Simulation summary

1. zinc blende GaP (space group F-43m), substitutional Ge impurity at the P site, charge 0, spin 1/2, about C1 symmetry, nucleus: Ga with 3 P at 2.36 to 2.37 Å and 1 Ge at 2.38 Å, 2.38 Å from the atom with the most spin: PBEsol on HSE06 geometries (remark: sensitive to the k-mesh; the isotropic part lacks core polarization) gallium-69 contact hyperfine constant -27.4 MHz, axial hyperfine coupling constant b of ⁶⁹Ga (with A∥ = a + 2b) -0.74 MHz
2. 4H-SiC, Si on the C site neighboring a F interstitial defect, on the quasi-cubic site of C, net spin 1 μB at charge +2 and 0 μB at charge +1, in a metastable form at charge +1: r²SCAN (remark: one charge is never the lowest (negative U); one charge would lose its carrier to a band) mass-weighted lattice relaxation ΔQ between the +2 and +1 charge states 1.78 amu^½ Å, largest single-atom relaxation between charge states +2 and +1 0.22 angstrom
3. α-Al2O3(0001) hydroxylated to 15.3 bridging OH/nm², reaction O-H* + InEt3 → O-InEt2* + C2H6 (first ligand exchange), 1.37 nm² cell: HSE06-D3(BJ)//r²SCAN+rVV10 calculated thin-slab band gap including surface states before the reaction 5.65 eV, E_HOMO − E_vac of the slab before the reaction step -6.32 eV, lowest unoccupied energy level of the starting slab with respect to vacuum -0.67 eV, calculated energy gap of the thin slab including surface states at the reaction's saddle point 4.73 eV, calculated thin-slab band gap including surface states after the reaction and removal of any gaseous product 4.51 eV, slab HOMO energy vs. vacuum after reaction (any gas-phase product removed) -5.48 eV
4. interstitial hydrogen in an a-HfO2 stack contacted on both sides by TiN(001) electrodes, 6.5 Å from the electrode's outer plane at interface 1, in the amorphous HfO2, 8.6×10¹³ per cm²: r²SCAN (remark: one site in one model) charge state at the electrode Fermi level -1 e, defect-induced gain in Bader electrons of the electrode -0.42, Bader partial charge of H -0.59 e, shortest bond length of the H atom, to Hf 1.920 angstrom
5. a-GaZnO (Ga:Zn = 1:1), O atom (bonded to 2 Ga and 2 Zn at 1.89 to 2.28 Å) (the higher in coupling of 2 such), defect-free, quenched sample 4: r²SCAN with semicore states (remark: such values missed their lab check; a learned potential made the glass) ¹⁷O QCC (C_Q) 4.08 MHz
6. N on C's site near the interface of nitrided SiO2 on the polar faces of 4H-SiC, 1.4 Å into the 4H-SiC from interface 1, the Si face, (0001), of 4H-SiC against nitrided SiO2: TASK (remark: one site in one model; shallow levels aren't counted) favored charge state with the Fermi energy at the 4H-SiC VBM 1 e, stable charge state at the CBM of 4H-SiC -1 e
7. SiH2Cl on the Ni-terminated (100) surface of δ-Ni2Si (axes b < a < c) bearing 2.9 PF3 species per nm², 1.05 nm² cell: rev-vdW-DF2 (remark: this method missed its lab check on clean surfaces; the layer rearranges into a higher form than its reference, and a lower one may exist) ΔE_form with SiH4, HCl and H2 gases as the energy reference -2.43 eV, shift in adsorption energy vs. the clean surface (positive if weaker) 0.28 eV
8. (111) face of bare rhodium, ordered monolayer of the phosphonic acid C12H27O3P (R-PO(OH)2 → RPO3* + H2, R = dodecyl): r²SCAN+rVV10 on rev-vdW-DF2 geometries (remark: this kind of calculation missed its lab check) grafting density giving the lowest per-molecule energy (of 3.22, 4.02 and 4.6) 4.02 molecules/nm²
9. Al(CH3CH(CH2)CH3)F2 adspecies on the Al-terminated (10-11) surface of Ni2Al3: detailed balance with unit sticking on rev-vdW-DF2 (remark: this method missed its lab check on binding energies) log10 k_des(200 °C) in s⁻¹ -7.1, log10 k_des(300 °C) in s⁻¹ -2.8, log10 k_des(400 °C) in s⁻¹ 0.3
10. cubic InP (space group F-43m), substitutional Si impurity at the In site neighboring a vacant In site, charge -1, C1 symmetry: r²SCAN mean bond length d_Si–P from the defect Si to its 4 nearest P atoms (64-atom host supercell, 1×1×1 k-mesh) 2.311 angstrom, total spin magnetic moment 1 μB
11. MgZn3Se4 (space group P-43m), substitutional Ni impurity at the Zn site, an ordered alloy: HSE06 (remark: this method missed its lab check on levels) 0–0 transition energy for hole capture starting from charge state -1 2.01 eV, lattice relaxation energy for hole capture by the -1 charge state 0.24 eV, mean phonon energy of the q → q + 1 hole-capture transition with q = -1 26 meV, Huang–Rhys factor S (lower bound, hole capture, q = -1) 9.6, ΔEb (classical, nonradiative hole capture, q = -1) 3.19 eV, free-to-bound emission peak (radiative hole capture, initial q = -1) 1.77 eV
12. alpha-GaN, substitutional S impurity at the N site neighboring a H interstitial defect, net spin 0 μB at charge +2 and 1 μB at charge +1: r²SCAN (remark: one charge is never the lowest (negative U); the pair isn't bound at some charges; such energies were too low in their lab check) vertical optical transition energy for electron ionization at q = +1 0.89 eV, vertical emission energy for radiative hole capture at charge state +1 1.48 eV
13. gas-phase reaction between GeH4 and SiF2 yielding the insertion product GeH3SiHF2: ωB97X-D3(BJ) Hirshfeld partial charge on Ge in the reaction product 0.19 e, Hirshfeld partial charge on Si in the reaction product 0.42 e
14. reaction Zr(CH3CH(CH2)CH3)Br3* + H* → ZrBr3* + CH3CH(CH3)CH3* on Al-terminated D023-ZrAl3(110): optB88-vdW//rev-vdW-DF2 (remark: the same calculation in rev-vdW-DF2 missed its lab check) activation barrier with respect to the separately adsorbed reactants 0.75 eV
15. hydrolysis of the In–As bond in the InAs cluster model In(OH)2(H2O)-AsH2 by H2O in aqueous solution, 2 further explicit waters, in pure water, hydrolysis: LC-ωPBE-D3(BJ)/SMD//B3LYP-D4 (remark: this method missed its lab check; the metal has fewer neighbors than in many solids, so may react far more easily than its film; the metal may hold too few waters; ωB97M-V's barriers on metals are below measured ones) Gibbs free energy barrier at 25 °C (largest rise from the reactants or any preceding minimum) 88.0 kJ/mol, common logarithm of the transition-state theory (TST) rate per bond per second in pure water at 25 °C -2.6
16. clean (0001) surface of ruthenium, F atom (bonded to Ti, and to Ru of the surface; F-Ti 1.93 Å, F-surface Ru 2.19 Å; one of 2 alike) of intact adsorbed TiF4, coverage 0.99 per nm²: PBEsol ΔSCF on r²SCAN+rVV10 geometries (remark: not checked against measurements) F 1s binding energy shift relative to F bonded to Ti in gas-phase TiF4 (work function of the adsorbate-free surface added) -3.88 eV
17. silanol-terminated SiO2 (α-cristobalite, (101) face) with 4.9 single ≡Si–OH sites per nm², Si atom (in C4H13N2O3Si; bonded to H and 2 N, and to O of the surface) of the adsorbed product of the step O-SiH(NMe2)2* + O3 → O-SiH(NMe2)(NMeCH2-OOOH)* (earlier: SiH(NMe2)3 binds at O-H and loses NMe2 as HNMe2), coverage 0.61 per nm²: PBEsol ΔSCF on r²SCAN+rVV10 geometries (remark: not checked against measurements; the product may have lower forms) core-level Si 2p3/2 binding-energy shift relative to Si bonded to H and 3 N in gaseous SiH(NMe2)3 1.24 eV
18. hydroxylated β-Ga2O3(010), with 5.8 terminal OH and 5.8 bridging OH per nm², after adsorbing 4.4 HF per nm², 1.37 nm² cell: rev-vdW-DF2//r²SCAN+rVV10 (remark: a lower structure may exist; the starting surface has a lower form) vacuum-level shift ΔE_vac from the unmodified surface, with the slab-interior potential as reference 0.11 eV
19. ZrN (space group Fm-3m), Sb diffusing by the vacancy mechanism, on Zr's site, paired with a vacancy of Zr: optB86b-vdW on r²SCAN geometries (remark: the same calculation in r2SCAN missed its lab check) activation energy of diffusion at a fixed vacancy concentration 3.83 eV
20. vacancy-compensated Ba-doped Pca2₁ HfO2, Ba on 6.25% of cation sites and vacancies on 3.12% of O sites, clamped to the polar phase's (001) plane at -2% biaxial strain, in its own lowest orientation, one quasi-random Hf30Ba2O62 cell: r²SCAN (remark: not checked against measurements) shortest edge length of the pseudo-cubic unit cell 4.929 angstrom, pseudocubic lattice parameter bpc, with apc ≤ bpc ≤ cpc 5.189 angstrom, max(apc, bpc, cpc) 5.313 angstrom
21. pristine CoSi2(111) slab with Si-Co-Si trilayer termination after O adsorption at 0.9 per nm², 1.10 nm² cell: r²SCAN+rVV10 initial mean Bader charge of surface Si later bonded to 1 added O 0.41 e, mean QTAIM (Bader) atomic charge of surface Si in the modified surface, 1 added O attached 1.41 e, ⟨d(Si–Co)⟩ of the intact back bonds before modification for surface Si bonded to 1 of the added O atoms 2.264 angstrom, mean interatomic distance along intact Si–Co back bonds in the modified surface, for surface Si binding 1 added O 2.285 angstrom
22. cubic SrTiO3, W interstitial defect: DD-RSH-CAM (remark: a lower state may be missing; spin-orbit coupling matters here, and is left out; less sure for a partly filled d or f shell; this method missed its lab check) (4+/1+) thermodynamic transition level above the valence band edge 3.48 eV, (4+/1+) thermodynamic transition level below the conduction band edge 0.79 eV
23. clean (110) surface of tantalum, Cl atom (bonded to 3 Ta of the surface) of the adsorbed product of the step AlCl3 → AlCl2* + Cl*, coverage 0.81 per nm²: PBEsol ΔSCF on r²SCAN+rVV10 geometries (remark: its lab check passed, but had no case like this; the product may have lower forms) binding energy of the Cl 2p3/2 photoemission line (zero at the Fermi level, calibrated using one measured line) 199.76 eV
24. Si(111), with one H on each top Si atom, etch step (*Si)GeH2Cl + H2O(g) → *SiH + GeH2Cl(OH)(g) (H2O breaking the last Ge-Si back bond), 1.15 nm² cell: HSE06-D3(BJ)//r²SCAN+rVV10 with a CCSD(T) cluster correction (remark: not checked against measurements) adsorption energy E_ads before reaction (negative = exothermic) -0.21 eV, E(separated products) − E(separated reactants) 0.36 eV, adsorbed product complex energy with respect to the isolated reactants 0.11 eV, E_des of the gaseous product 0.25 eV
25. one boron atom introduced into the amorphous Ti35Si22N43 structure, mean over cells, without zero-point energy: PBEsol on rescaled r²SCAN geometries (remark: not checked against measurements; a most stable site has a host atom moved to another place, and a lower one may have been missed; a learned potential made the glass) solution energy at the most stable site per atom, relative to α-rhombohedral B -0.15 eV
26. MgZn7Se8 (space group F-43m), substitutional Cu impurity at the Mg site, an ordered alloy: r²SCAN Q_Bader(Cu), q = -1 0.40 e
27. β-Si3N4(0001) with 6.0 NH2 and 6.0 NH per nm², band of the wag of NH2 bonded to Hf and Si (the 3rd highest in wavenumber of 3 such; one mode per cell) at the reacting site after the step N-H* + HfCl4 → N-HfCl3* + HCl, 1.5 nm² cell: r²SCAN+rVV10 (remark: the product may have lower forms; less sure, as it couples to atoms that were held) band composition (share of the assigned motion) 76 %
28. bare wurtzite ZnO(10-10), ordered monolayer of the carboxylic acid C7H6O2 (R-COOH → RCOO* + H*, R = phenyl, H* on a surface anion), 2.98 molecules per nm², 1 per cell: optB88-vdW on rev-vdW-DF2 geometries (remark: this kind of calculation missed its lab check; such changes were mostly too negative) ΔΦ (vacuum level shift, no band bending) -0.90 eV
29. binding of CH2N5⁻ to [Pb(CH2N5)(H2O)4]⁺ in water to form [Pb(CH2N5)2(H2O)3] and H2O, ligand, in any protonation state: 5-aminotetrazolate: ωB97M-V/SMD//B3LYP-D4 with 12 explicit outer waters (remark: this method missed its lab check; the method's mean absolute error on like measurements is 2.5 log units) log10 K_assoc at T = 25 °C 1.5, standard molar Gibbs energy of reaction at 25 °C -8.5 kJ/mol
30. NiAl (space group Pm-3m), free-standing 0.72 nm thick (100) film, 5 atomic layers, both faces Al-terminated: r²SCAN (remark: magnetic here, unlike the bulk, perhaps spuriously; another spin state competes) highest atom-resolved magnetic moment 0.04 μB, lowest site magnetic moment (largest moment taken as positive) 0.00 μB, Σμ_i over all atoms in the 5-atom cell 0.14 μB
31. Al(Me-amd)(C2H5)2* → Al(C2H5)2* + Me-amd* on Al/Ru-terminated RuAl(110), Me-amd: N,N'-dimethylacetamidinate: rev-vdW-DF2 Al-N separation at the saddle point for the dissociating bond 2.39 angstrom, rigid-slab imaginary frequency at the first-order saddle point, given as a positive number 70 1/cm, net charge on the adsorbate at the saddle point (Bader partitioning) 0.07 e, zero-point energy contribution to the forward activation barrier 0.00 eV
32. bare TiN(100), surface Ti atom (bonded to H and 5 N; 0.1 Å above the adsorbate-free surface's top heavy atom; one of 2 alike) beside the adsorbed product of the step B2H6 → H* + B2H5* (B2H6 dissociates at its B-H bond), coverage 0.86 per nm²: r²SCAN ΔSCF on r²SCAN+rVV10 geometries (remark: its lab check passed, but had no case like this; the product may have lower forms) Ti 2p3/2 core-level shift with respect to the substrate line 0.28 eV, initial-state part of BE(Ti 2p3/2) − BE(substrate Ti 2p3/2) 0.20 eV, final-state contribution to the Ti 2p3/2 core-level shift relative to the substrate peak 0.08 eV